Relaxed structures from a DFT study of one Ar atom in amorphous Ga2O3

They can include metastable forms, forms that only their symmetry keeps from distorting, and reference structures, such as a clean host or a free molecule. Many lattices were held, and may come from another functional. Learned potentials proposed many of the starting structures, and made any amorphous part.

A cell of the film with one added Ar (1 Ar, 42 Ga and 63 O atoms), relaxed in r2SCAN+rVV10:
106
Lattice="10.7767 0.0736 0.2596 0.0737 10.7479 0.222 0.2595 0.2242 10.6648" pbc="T T T"
O 4.848 2.106 0.211
Ga 4.948 0.124 0.3
Ga 7.151 7.037 0.564
O 2.081 2.681 0.914
O 5.452 6.362 0.855
O 10.194 9.226 0.956
Ga 10.083 5.401 1.218
Ga 8.247 9.923 1.331
O 10.194 3.633 1.704
Ar 6.747 4.009 1.714
O 6.488 10.558 1.685
Ga 8.92 2.283 1.789
O 2.178 8.15 1.82
O 3.917 0.418 1.914
Ga 3.74 2.304 1.871
O 7.822 8.131 1.941
Ga 0.341 8.319 1.992
O 8.972 0.495 2.164
Ga 0.967 2.936 2.401
O 4.251 3.999 2.52
Ga 5.062 5.649 2.504
O 10.467 6.655 2.471
O 5.179 8.514 2.972
O 0.335 1.452 3.238
O 1.251 4.576 3.209
Ga 5.378 10.537 3.243
Ga 3.377 8.023 3.304
O 8.319 3.025 3.486
O 3.642 6.228 3.45
Ga 6.823 7.806 3.496
O 2.668 2.491 3.594
O 6.674 5.911 3.595
Ga 9.885 0.165 3.797
O 10.605 9.168 3.815
O 5.668 1.716 3.862
Ga 2.977 4.401 3.923
Ga 0.213 5.882 3.879
O 2.654 9.295 4.334
Ga 7.943 4.669 4.38
O 1.399 6.948 4.72
O 8.328 0.381 4.782
Ga 1.503 1.523 4.846
Ga 7.362 1.975 4.794
O 9.316 5.814 4.889
O 7.728 8.375 4.968
Ga 0.919 8.841 5.116
O 5.303 10.09 5.069
Ga 4.664 1.26 5.396
O 0.347 10.74 5.484
O 2.958 0.645 5.608
O 0.716 2.972 5.689
O 7.585 3.596 5.832
O 3.048 4.802 5.752
Ga 8.84 7.285 6.043
O 4.248 7.517 5.957
Ga 3.655 9.437 5.997
Ga 7.171 9.935 6.032
Ga 2.587 6.654 6.183
O 6.448 0.962 6.274
O 10.321 8.186 6.532
O 2.018 8.64 6.709
O 5.677 5.116 6.826
O 4.512 2.362 7.021
Ga 5.754 7.001 7.021
Ga 4.155 4.142 7.072
O 7.721 6.422 7.207
Ga 10.119 10.947 7.237
O 6.427 8.755 7.272
O 8.515 10.115 7.444
Ga 7.391 4.521 7.533
Ga 10.807 3.382 7.554
O 1.539 6.306 7.717
O 9.787 1.832 7.84
O 4.197 10.015 7.767
Ga 5.88 1.457 7.915
Ga 0.724 8.1 7.992
O 9.366 4.524 8.136
O 7.211 2.622 8.489
O 11.033 10.084 8.603
O 1.332 3.504 8.652
O 4.911 7.28 8.718
O 3.769 4.561 8.812
Ga 5.568 9.084 8.923
Ga 8.59 9.142 8.972
Ga 2.937 10.027 9.027
O 9.807 7.74 9.057
Ga 2.069 5.277 9.198
Ga 9.62 5.935 9.272
Ga 8.896 1.722 9.443
O 6.526 4.905 9.472
O 1.898 8.568 9.547
O 6.013 10.964 9.454
O 2.049 0.567 9.773
Ga 4.891 5.8 9.799
O 7.161 8.46 9.889
Ga 1.505 2.328 10.041
O 0.433 5.646 10.033
Ga 6.535 3.212 10.16
O 8.798 10.64 10.16
Ga 11.086 10.623 10.378
O 10.563 1.69 10.544
O 4.288 9.414 10.456
O 3.175 6.141 10.617
Ga 3.098 7.945 10.823
O 8.153 2.589 10.883
O 8.725 5.977 10.967

A cell of the film (42 Ga and 63 O atoms), relaxed in r2SCAN+rVV10:
105
Lattice="10.7767 0.0736 0.2596 0.0737 10.7479 0.222 0.2595 0.2242 10.6648" pbc="T T T"
O 7.752 2.5 0.402
O 8.468 5.681 0.389
Ga 5.068 10.768 0.417
Ga 7.185 7.022 0.508
O 2.061 2.741 0.797
O 5.505 6.367 0.849
O 10.189 9.327 1.013
Ga 10.068 5.365 1.324
Ga 8.212 9.971 1.42
O 5.17 3.664 1.468
Ga 3.805 2.31 1.553
O 6.384 10.426 1.738
O 3.873 0.417 1.786
O 10.205 3.603 1.823
Ga 8.755 2.416 1.924
O 2.193 8.022 1.916
O 7.82 8.13 1.902
Ga 0.363 8.356 1.993
O 8.902 0.587 2.268
Ga 5.331 5.263 2.332
Ga 1.07 2.954 2.388
O 10.501 6.686 2.498
O 5.085 8.259 3.053
Ga 5.019 10.152 3.108
O 0.526 1.441 3.286
O 2.956 2.76 3.252
O 3.82 5.76 3.256
O 1.162 4.516 3.413
Ga 6.838 7.721 3.441
O 8.134 3.15 3.494
O 6.775 5.817 3.469
Ga 3.308 7.597 3.486
Ga 9.921 0.251 3.82
O 10.681 9.253 3.823
Ga 0.213 5.956 3.926
Ga 2.892 4.389 4.117
O 5.624 2.455 4.323
O 2.802 9.219 4.283
Ga 7.972 4.723 4.463
O 1.631 6.928 4.604
O 9.319 5.929 4.901
O 7.742 8.46 4.866
O 5.332 10.293 4.922
O 8.495 0.6 5.008
Ga 1.429 1.475 4.973
Ga 7.334 2.132 5
Ga 1.009 8.895 5.101
O 2.992 0.708 5.45
Ga 4.681 1.408 5.45
O 0.357 10.718 5.576
O 0.71 2.952 5.744
O 4.218 7.434 5.802
O 2.997 4.792 5.908
O 7.845 3.68 5.989
Ga 3.733 9.451 5.957
Ga 7.1 9.98 5.98
Ga 8.812 7.404 6.061
Ga 2.576 6.669 6.303
O 6.437 0.958 6.394
O 10.454 8.054 6.445
O 2.054 8.654 6.71
O 5.667 5.022 6.827
Ga 9.793 0.244 6.92
Ga 5.732 6.925 6.926
O 6.198 8.749 7.036
O 7.649 6.454 7.107
O 4.407 2.281 7.208
Ga 4.149 4.075 7.185
O 8.468 9.829 7.343
Ga 10.711 3.355 7.583
Ga 7.378 4.535 7.654
O 4.147 10.054 7.726
O 1.53 6.348 7.798
O 9.66 1.816 7.874
Ga 0.692 8.134 7.988
Ga 5.84 1.474 8.078
O 9.337 4.53 8.225
O 1.298 3.549 8.599
O 4.877 7.263 8.618
O 10.723 10.022 8.607
O 7.155 2.647 8.666
Ga 5.594 9.031 8.795
O 3.769 4.578 8.896
Ga 8.698 9.181 9.042
Ga 2.94 10.055 9.04
O 9.815 7.668 9.055
Ga 2.077 5.29 9.26
Ga 9.672 5.891 9.381
O 6.129 10.775 9.379
Ga 8.735 1.844 9.538
O 6.531 4.95 9.489
O 1.909 0.601 9.64
O 1.844 8.633 9.562
Ga 4.91 5.865 9.821
O 7.205 8.355 9.752
Ga 1.418 2.366 9.976
O 0.462 5.594 10.149
O 8.718 10.708 10.243
Ga 10.968 10.694 10.336
O 4.97 2.086 10.445
O 4.256 9.408 10.413
O 10.463 1.772 10.505
Ga 6.367 3.368 10.469
O 3.189 6.206 10.624
Ga 3.048 7.99 10.862

A cell of the film with one added Ar (1 Ar, 42 Ga and 63 O atoms), relaxed in r2SCAN+rVV10:
106
Lattice="10.8116 -0.0692 -0.0352 -0.0692 10.5861 -0.1108 -0.0352 -0.1108 10.7491" pbc="T T T"
O 9.402 6.271 -0.073
Ga 1.753 10.332 -0.051
O 6.185 0.834 0.177
Ga 7.012 2.588 0.21
Ga 0.921 3.025 0.186
Ga 9.755 0.333 0.26
O 4.213 6.629 0.309
O 10.682 9.224 0.337
Ga 2.37 6.434 0.605
O 1.268 4.97 0.796
O 8.568 1.732 0.893
Ga 7.858 5.439 0.916
O 7.979 9.665 0.853
O 7.004 7.074 1.236
O 4.081 2.185 1.35
Ga 4.858 0.391 1.481
Ga 5.218 7.428 1.649
O 6.508 3.759 1.679
O 1.873 9.923 1.723
O 0.822 2.714 2.048
O 4.703 9.145 2.032
Ga 8.116 8.296 2.118
O 10.052 0.249 2.296
O 2.456 7.252 2.299
Ga 0.167 9.298 2.345
Ga 7.994 0.625 2.398
Ga 4.728 3.548 2.377
Ga 1.518 4.362 2.513
O 9.843 7.667 2.494
O 3.302 4.677 2.637
O 8.593 5.004 2.576
O 6.172 0.926 2.845
Ga 2.948 9.1 3.005
Ga 10.409 1.869 3.136
O 5.185 6.389 3.201
Ga 7.519 3.64 3.408
O 7.944 9.664 3.41
O 8.611 2.147 3.584
Ga 9.614 6.156 3.646
O 3.736 0.272 3.726
O 0.317 4.905 3.72
Ga 3.355 6.347 3.706
O 5.603 3.711 4.034
O 1.068 9.153 3.951
O 7.748 7.132 4.134
Ga 5.497 0.239 4.41
O 3.433 8.117 4.544
O 0.572 1.432 4.645
Ga 6.329 5.99 4.636
Ga 2.431 1.142 4.763
O 3.071 2.788 5.009
Ga 7.78 8.787 4.979
O 7.607 4.662 5.083
O 2.579 5.57 5.168
O 5.995 9.335 5.29
O 10.162 6.143 5.434
Ga 4.767 2.996 5.563
Ga 0.778 4.917 5.561
Ga 1.142 9.184 5.73
O 5.828 1.485 5.781
Ga 4.579 8.289 5.941
O 10.212 3.423 6.029
O 5.128 6.481 5.982
O 2.545 10.438 5.986
O 9.137 8.659 6.157
Ga 10.519 1.569 6.296
Ga 8.634 4.211 6.524
O 8.794 0.837 6.72
Ga 3.482 5.475 6.792
O 1.139 7.702 6.843
O 0.195 10.399 6.866
Ga 10.027 7.112 6.981
O 4.638 4.022 7.103
Ga 7.081 1.341 7.192
O 1.617 4.922 7.279
O 1.196 2.026 7.447
O 7.382 3.187 7.553
Ar 7.083 7.71 7.61
O 3.902 8.811 7.56
Ga 9.415 9.842 7.657
Ga 2.108 0.467 7.8
O 9.187 5.49 7.759
O 6.411 0.046 8.299
O 3.781 1.125 8.361
Ga 1.416 3.542 8.388
O 3.507 6.46 8.379
Ga 2.236 7.889 8.352
Ga 5.971 4.102 8.453
O 9.851 8.118 8.516
Ga 4.592 10.107 8.737
O 1.79 9.637 8.925
O 6.277 5.704 9.178
O 8.811 -0.115 9.379
O 10.693 3.526 9.436
Ga 9.371 4.771 9.443
Ga 5.004 6.935 9.417
O 5.527 2.918 9.768
O 5.543 8.711 9.782
O 2.46 3.105 9.874
O 1.422 7.176 9.966
Ga 7.034 9.949 9.952
Ga 3.939 1.995 10.104
Ga 10.42 7.571 10.162
O 7.976 4.008 10.359
O 3.671 0.063 10.648
O 0.58 1.075 10.555

A cell of the film with one added Ar (1 Ar, 42 Ga and 63 O atoms), relaxed in r2SCAN+rVV10:
106
Lattice="10.8116 -0.0692 -0.0352 -0.0692 10.5861 -0.1108 -0.0352 -0.1108 10.7491" pbc="T T T"
Ga 1.725 10.231 -0.095
O 6.129 0.887 0.039
O 0.708 1.194 0.017
Ga 0.965 3.081 0.192
O 4.371 6.492 0.155
Ga 9.8 0.418 0.327
Ga 6.927 2.665 0.347
O 10.609 9.181 0.283
Ga 2.511 6.311 0.457
O 1.314 4.945 0.796
O 8.501 1.753 0.922
Ga 8.142 5.681 0.89
O 3.939 2.123 1.094
O 7.876 9.716 1.075
Ga 4.828 0.339 1.307
O 7.134 7.144 1.284
Ga 5.315 7.383 1.46
O 1.807 9.713 1.688
O 4.795 9.074 1.885
O 6.386 3.571 1.96
O 0.572 2.948 2.144
O 2.504 7.127 2.142
O 10.079 0.226 2.279
Ga 0.109 9.198 2.287
Ga 4.553 3.292 2.41
Ga 8.074 8.379 2.404
Ga 7.892 0.647 2.471
O 8.8 5.061 2.462
Ga 1.357 4.541 2.609
O 9.798 7.648 2.594
O 6.045 0.829 2.716
O 3.207 4.555 2.725
Ga 3.124 8.928 2.718
O 5.127 6.418 3.036
Ga 10.345 1.823 3.163
Ga 7.73 3.828 3.411
O 3.494 0.156 3.56
O 8.564 2.159 3.616
Ga 3.36 6.279 3.627
O 8.057 9.82 3.673
Ga 9.61 6.147 3.864
O 0.608 5.464 4.021
O 0.884 9.26 4.033
O 4.453 2.518 4.072
O 7.629 7.347 4.169
Ga 5.162 0.694 4.335
O 3.307 8.059 4.362
Ga 1.955 0.234 4.54
Ga 6.175 6.307 4.536
O 6.31 4.471 4.564
O 0.508 1.375 4.685
O 8.738 4.753 4.893
Ga 7.317 9.027 5.137
O 5.579 9.654 5.141
O 3.003 5.466 5.294
Ga 5.291 3.276 5.513
O 10.202 6.966 5.57
Ga 0.551 8.564 5.681
O 5.996 1.616 5.811
Ar 2.558 2.805 5.907
Ga 1.195 5.752 5.864
Ga 4.119 8.749 5.878
O 5.258 7 5.985
O 2.671 10.265 6.008
Ga 10.429 1.18 6.35
Ga 8.757 3.914 6.487
O 10.275 3.003 6.587
O 1.742 7.511 6.595
O 10.656 9.873 6.561
O 8.653 0.599 6.727
Ga 4.077 5.773 6.759
O 7.989 8.464 6.75
O 4.887 4.142 7.077
Ga 9.049 6.977 7.077
Ga 7.039 1.272 7.276
O 1.214 4.984 7.482
O 7.432 3.111 7.581
O 0.941 1.498 7.746
O 8.981 5.293 7.719
O 3.962 8.834 7.749
Ga 9.172 9.677 7.711
Ga 2.284 0.295 7.807
Ga 0.892 3.321 8.116
Ga 2.341 7.84 8.336
O 6.453 -0.047 8.351
O 3.618 6.398 8.398
O 9.906 7.972 8.356
O 3.843 1.109 8.461
Ga 6.186 4.208 8.504
O 6.513 5.967 8.677
O 1.61 9.543 8.844
Ga 4.691 10.105 8.935
Ga 5.175 6.995 9.278
Ga 9.303 4.666 9.424
O 8.796 10.387 9.379
O 10.479 3.327 9.534
O 2.276 3.165 9.621
O 5.498 3.157 9.828
Ga 3.854 2.291 9.935
O 1.538 7.171 9.934
O 5.746 8.646 9.867
Ga 10.545 7.572 10.016
Ga 7.115 9.939 10.077
O 7.804 4.174 10.431
O 9.518 6.143 10.529
O 3.572 10.257 10.524

A cell of the film with one added Ar (1 Ar, 42 Ga and 63 O atoms), relaxed in r2SCAN+rVV10:
106
Lattice="10.8116 -0.0692 -0.0352 -0.0692 10.5861 -0.1108 -0.0352 -0.1108 10.7491" pbc="T T T"
Ga 0.721 2.601 0.037
Ga -0.008 7.134 0.009
O 6.189 0.821 0.143
Ga 6.941 2.564 0.223
O 9.442 5.875 0.226
Ga 9.723 0.059 0.253
O 4.62 6.482 0.361
O 10.735 8.86 0.408
O 1.275 5.806 0.606
Ga 2.832 6.795 0.645
O 8.572 1.702 0.815
O 8.018 9.661 0.845
Ga 7.826 5.303 1.13
O 4.036 2.185 1.305
Ga 4.837 0.393 1.418
O 7.146 7.054 1.367
O 6.472 3.764 1.724
O 1.93 10.029 1.727
O 0.556 3.063 1.797
Ga 5.386 7.453 1.761
O 4.762 9.166 2.024
Ga 1.373 4.712 2.112
O 10.083 0.243 2.215
Ga 8.247 8.31 2.167
Ga 4.615 3.604 2.301
Ga 0.257 9.324 2.341
Ga 7.982 0.614 2.36
O 3.187 4.772 2.447
O 2.658 7.367 2.382
O 9.926 7.629 2.584
O 6.171 0.92 2.788
O 8.548 4.93 2.804
Ga 10.33 1.965 2.934
Ga 2.996 9.164 3.036
O 5.241 6.351 3.298
O 8.028 9.671 3.449
O 8.553 2.131 3.524
Ga 7.359 3.579 3.517
O 0.445 5.131 3.591
O 3.725 0.364 3.703
Ga 9.605 6.175 3.779
Ga 3.398 6.379 3.774
O 1.138 9.2 3.931
O 5.405 3.568 3.983
O 7.822 7.165 4.238
Ga 5.474 0.342 4.378
O 0.512 1.505 4.426
O 3.475 8.168 4.598
Ga 2.33 1.155 4.66
Ga 6.392 6.113 4.774
O 2.797 2.832 5.123
Ga 7.748 8.848 5.065
O 7.384 4.584 5.193
O 2.709 5.501 5.23
O 5.957 9.445 5.24
Ga 0.881 4.717 5.37
O 10.191 6.002 5.542
Ga 4.541 3.047 5.557
Ga 1.136 9.166 5.717
O 5.661 1.564 5.782
O 10.134 3.378 5.804
Ga 4.583 8.45 6.001
O 2.515 -0.068 6.056
Ga 10.426 1.537 6.085
O 5.204 6.662 6.095
Ga 8.624 4.208 6.505
O 10.7 10.256 6.451
O 8.634 0.967 6.581
O 8.499 8.534 6.643
O 1.325 7.68 6.721
Ga 3.662 5.658 6.817
Ga 6.937 1.443 7.143
O 4.563 4.054 7.1
O 1.288 4.95 7.244
Ga 10.735 6.404 7.283
O 0.976 1.977 7.445
Ga 9.157 10.008 7.436
O 7.359 3.209 7.605
O 3.884 8.886 7.615
Ga 2.124 0.569 7.749
O 9.237 5.305 7.852
O 6.395 0.124 8.281
O 3.76 1.236 8.309
Ga 1.221 3.537 8.357
O 3.41 6.46 8.443
Ga 2.141 7.959 8.441
Ga 5.93 4.129 8.462
O 6.222 5.86 8.697
O 1.55 9.764 8.704
Ga 4.583 10.183 8.751
O 0.415 7.055 8.986
Ar 8.229 7.582 9.222
O 8.796 10.337 9.204
Ga 5.023 7.014 9.345
O 10.543 3.369 9.477
Ga 9.214 4.609 9.532
O 5.584 8.756 9.726
O 5.402 2.994 9.805
O 2.25 3.078 9.891
Ga 7.044 9.954 9.882
Ga 3.824 2.049 10.078
O 7.69 4.062 10.341
O 2.53 8.109 10.315
O 3.67 0.098 10.546
O 0.544 0.73 10.588
Ga 1.819 9.871 10.612

A cell of the film with one added Ar (1 Ar, 42 Ga and 63 O atoms), relaxed in r2SCAN+rVV10:
106
Lattice="10.8116 -0.0692 -0.0352 -0.0692 10.5861 -0.1108 -0.0352 -0.1108 10.7491" pbc="T T T"
Ga 1.726 10.338 -0.096
O 6.144 0.869 0.136
Ga 1.05 3.163 0.222
Ga 9.803 0.351 0.311
Ga 6.999 2.654 0.264
O 4.458 6.512 0.288
O 10.729 9.24 0.284
Ga 2.599 6.43 0.561
O 8.54 1.712 0.839
O 1.473 5.014 0.856
Ga 8.088 5.596 0.988
O 7.866 9.722 1.074
O 4.044 2.182 1.31
O 7.141 7.154 1.291
Ga 4.838 0.387 1.447
Ga 5.333 7.445 1.641
O 6.503 3.747 1.747
O 1.907 9.874 1.672
O 4.761 9.155 2.014
O 0.708 2.966 2.128
O 10.12 0.299 2.239
O 2.727 7.229 2.254
Ga 0.201 9.333 2.335
Ga 7.951 0.684 2.425
Ga 4.74 3.478 2.428
Ga 8.112 8.394 2.393
O 9.871 7.735 2.458
Ga 1.539 4.538 2.654
O 3.371 4.658 2.741
O 8.712 5.084 2.653
O 6.115 0.927 2.827
Ga 2.978 9.056 2.974
Ga 10.378 1.916 3.131
O 5.4 6.397 3.23
Ga 7.495 3.745 3.413
O 8.575 2.224 3.509
O 8.151 9.878 3.601
O 3.629 0.276 3.66
Ga 9.675 6.322 3.726
Ga 3.591 6.357 3.706
O 0.559 5.433 3.887
O 1.132 8.999 3.907
O 5.616 3.554 4.083
O 7.883 7.434 4.195
Ga 5.361 0.238 4.344
O 3.577 8.141 4.516
O 0.509 1.26 4.568
Ga 2.358 1.136 4.728
Ga 6.507 6.3 4.737
O 2.945 2.782 5.043
O 7.649 4.829 5.044
O 2.905 5.622 5.222
O 5.93 9.413 5.244
Ga 7.796 9.243 5.259
Ga 4.648 3.004 5.566
O 10.144 6.539 5.557
Ga 1.091 5.854 5.713
Ga 1.154 9.081 5.698
O 5.5 1.374 5.803
O 9.89 2.992 5.974
Ga 4.609 8.35 6.003
O 2.411 10.447 5.984
O 5.338 6.631 6.13
Ga 10.358 1.245 6.169
O 8.41 0.355 6.419
Ga 8.437 3.886 6.414
O 10.598 9.977 6.529
O 1.58 7.579 6.657
O 8.112 8.308 6.833
Ga 3.629 5.529 6.896
Ga 6.832 1.143 7.063
O 4.585 3.991 7.137
Ga 9.215 6.85 7.095
O 7.087 3.003 7.333
O 1.671 4.931 7.255
O 0.976 1.806 7.491
O 3.915 8.911 7.611
O 8.961 5.151 7.702
Ga 2.251 0.515 7.804
Ga 9.284 9.5 7.754
Ga 1.349 3.452 8.218
O 3.89 1.16 8.349
Ga 2.328 7.933 8.334
O 6.442 -0.011 8.394
Ga 5.977 4.096 8.399
O 3.626 6.505 8.445
O 10.126 7.829 8.361
Ar 9.113 1.96 8.773
O 6.478 5.778 8.799
O 1.666 9.692 8.82
Ga 4.656 10.105 8.837
Ga 5.21 6.898 9.374
O 8.791 10.044 9.421
O 0.068 3.853 9.526
Ga 9.371 4.761 9.451
O 2.467 3.066 9.731
O 5.54 3.054 9.829
O 5.636 8.651 9.819
O 1.624 7.291 10.021
Ga 3.976 2.045 10.08
Ga 10.588 7.565 10.123
Ga 7.048 9.889 10.096
O 7.999 4.109 10.474
O 3.661 0.015 10.591
O 0.612 1.172 10.646
O 9.476 6.201 10.614

A cell of the film with one added Ar (1 Ar, 42 Ga and 63 O atoms), relaxed in r2SCAN+rVV10:
106
Lattice="10.8116 -0.0692 -0.0352 -0.0692 10.5861 -0.1108 -0.0352 -0.1108 10.7491" pbc="T T T"
O 5.984 0.973 0.027
O 0.864 1.283 -0.007
Ga 6.948 2.722 0.14
Ga 9.899 0.558 0.165
O 4.439 6.527 0.217
O 10.663 9.307 0.18
O 8.42 1.682 0.645
Ga 1.85 2.801 0.621
Ga 2.598 6.349 0.562
O 1.746 4.742 0.922
Ga 7.993 5.685 0.893
O 7.771 9.776 1
O 3.789 2.3 1.157
Ar 10.043 3.749 1.202
O 7.079 7.244 1.196
Ga 4.784 0.319 1.366
Ga 5.273 7.427 1.607
O 1.883 9.743 1.621
O 6.454 3.695 1.684
O 4.698 9.134 1.988
O 10.108 0.38 2.13
Ga 7.942 0.743 2.312
O 2.764 7.125 2.267
O 9.813 7.775 2.35
Ga 8.045 8.457 2.324
Ga 0.146 9.369 2.271
Ga 4.723 3.446 2.356
O 1.248 2.665 2.536
O 6.047 0.944 2.707
O 8.444 5.276 2.665
Ga 1.637 4.471 2.807
O 3.447 4.61 2.943
Ga 2.935 8.996 2.967
Ga 10.465 1.873 3.206
O 5.424 6.405 3.196
O 8.617 2.272 3.362
Ga 7.455 3.753 3.387
O 8.121 9.955 3.529
O 3.604 0.285 3.616
Ga 9.632 6.389 3.663
O 0.477 5.396 3.849
Ga 3.648 6.336 3.802
O 1.075 8.929 3.847
O 5.617 3.463 4.007
O 7.895 7.516 4.153
Ga 5.357 0.292 4.294
O 3.529 8.121 4.526
O 0.481 1.087 4.62
Ga 2.338 1.115 4.722
Ga 6.576 6.305 4.68
O 7.616 4.764 5.051
O 2.944 2.707 5.236
Ga 7.779 9.286 5.194
O 5.908 9.447 5.171
O 2.826 5.618 5.291
Ga 4.687 2.994 5.532
O 10.08 6.554 5.508
Ga 1.131 9.019 5.649
Ga 0.992 5.816 5.724
O 5.652 1.425 5.756
O 9.923 2.956 5.859
O 2.425 10.351 5.935
O 5.412 6.639 6.026
Ga 4.656 8.306 5.958
Ga 10.326 1.196 6.207
O 8.461 0.409 6.413
Ga 8.526 3.885 6.406
O 10.584 9.888 6.49
O 1.464 7.519 6.677
O 8.071 8.392 6.791
Ga 3.389 5.274 7.005
Ga 6.916 1.203 7.093
O 4.703 4.008 7.08
Ga 9.15 6.924 7.056
O 1.531 4.787 7.275
O 0.918 1.668 7.506
O 7.301 2.994 7.517
O 8.93 5.227 7.632
O 3.944 8.773 7.595
Ga 2.229 0.421 7.741
Ga 9.261 9.561 7.739
O 3.905 1.039 8.228
O 6.447 -0.013 8.344
Ga 1.137 3.312 8.319
Ga 2.299 7.837 8.31
Ga 6.088 4.207 8.35
O 3.559 6.4 8.442
O 9.98 7.882 8.401
O 6.487 5.923 8.688
O 1.683 9.595 8.779
Ga 4.665 10.018 8.77
O 10.449 3.364 9.244
Ga 5.171 6.957 9.297
O 8.885 -0.147 9.388
Ga 9.305 4.693 9.361
O 2.498 3.003 9.614
O 5.499 3.146 9.723
O 5.657 8.696 9.794
Ga 4.072 1.992 9.855
O 1.559 7.204 10.046
Ga 7.069 10.052 10.024
Ga 10.531 7.561 10.122
O 7.799 4.235 10.341
O 3.631 -0.024 10.542
O 9.488 6.13 10.576
Ga 1.7 10.099 10.604

A cell of the film (42 Ga and 63 O atoms), relaxed in r2SCAN+rVV10:
105
Lattice="10.8116 -0.0692 -0.0352 -0.0692 10.5861 -0.1108 -0.0352 -0.1108 10.7491" pbc="T T T"
Ga 1.755 10.326 -0.075
O 9.488 6.232 -0.029
O 6.171 0.864 0.106
Ga 7.005 2.624 0.203
Ga 0.976 3.058 0.186
O 4.343 6.582 0.244
Ga 9.784 0.392 0.264
O 10.665 9.254 0.347
Ga 2.497 6.432 0.561
O 1.389 4.974 0.763
O 8.555 1.76 0.882
O 7.91 9.691 0.943
Ga 7.935 5.476 0.963
O 4.077 2.169 1.295
O 7.046 7.087 1.255
Ga 4.876 0.372 1.426
Ga 5.245 7.403 1.647
O 6.511 3.759 1.693
O 1.898 9.901 1.695
O 4.723 9.133 2.008
O 0.787 2.799 2.051
Ga 8.103 8.323 2.223
O 10.064 0.292 2.27
O 2.596 7.224 2.267
Ga 0.174 9.337 2.337
Ga 7.994 0.633 2.405
Ga 4.735 3.51 2.359
Ga 1.539 4.42 2.51
O 9.858 7.69 2.482
O 8.62 5.008 2.622
O 3.33 4.642 2.703
O 6.16 0.895 2.811
Ga 2.972 9.081 2.988
Ga 10.385 1.916 3.112
O 5.234 6.381 3.233
Ga 7.484 3.657 3.429
O 8.056 9.737 3.52
O 8.593 2.17 3.582
Ga 9.65 6.199 3.648
O 3.705 0.28 3.714
O 0.378 5.027 3.729
Ga 3.408 6.338 3.74
O 1.1 9.108 3.916
O 5.583 3.589 4.022
O 7.772 7.225 4.095
Ga 5.461 0.275 4.391
O 0.546 1.421 4.601
O 3.43 8.118 4.564
Ga 2.389 1.119 4.748
Ga 6.385 6.101 4.694
O 2.994 2.756 5.13
O 7.571 4.695 5.092
Ga 7.715 8.849 5.056
O 2.616 5.587 5.208
O 5.928 9.37 5.26
O 10.139 6.196 5.457
Ga 4.72 2.993 5.569
Ga 0.779 4.96 5.582
Ga 1.169 9.083 5.708
O 5.776 1.48 5.79
O 10.211 3.388 6.003
Ga 4.567 8.319 5.976
O 2.487 10.417 5.981
O 5.213 6.566 6.051
Ga 10.442 1.46 6.227
Ga 8.632 4.177 6.504
O 8.555 8.433 6.575
O -0.023 10.208 6.625
O 8.723 0.785 6.687
Ga 3.479 5.464 6.84
O 1.122 7.638 6.861
O 4.66 4.042 7.092
Ga 9.888 7.08 7.056
Ga 7.042 1.335 7.174
O 1.618 4.839 7.279
O 1.026 1.851 7.511
O 7.396 3.165 7.544
O 3.871 8.844 7.589
Ga 9.33 9.775 7.684
Ga 2.177 0.456 7.793
O 9.193 5.433 7.761
O 6.441 0.022 8.282
O 3.831 1.139 8.323
Ga 1.332 3.431 8.332
Ga 6.027 4.16 8.411
O 3.511 6.475 8.392
Ga 2.218 7.901 8.355
O 9.909 8.093 8.583
Ga 4.643 10.111 8.742
O 6.418 5.855 8.828
O 1.702 9.669 8.878
Ga 5.102 6.951 9.316
O 8.829 -0.115 9.414
O 10.679 3.512 9.464
Ga 9.367 4.765 9.454
O 5.632 8.697 9.72
O 5.525 3.022 9.762
O 2.453 3.064 9.79
O 1.494 7.252 10.026
Ga 7.069 9.941 9.967
Ga 3.971 2.018 10.056
Ga 10.468 7.564 10.224
O 7.92 4.085 10.356
O 3.685 0.023 10.589
O 0.616 1.103 10.598
